When the gas-phase dissociative ionization e⁻ + YCp2(SiH3) → YCp2⁺ + SiH3 + 2 e⁻ is calculated with r2SCAN-D4//ωB97X-D3(BJ) (remark: not checked against measurements), the thermodynamic threshold (T = 0 K) is 7.43 eV.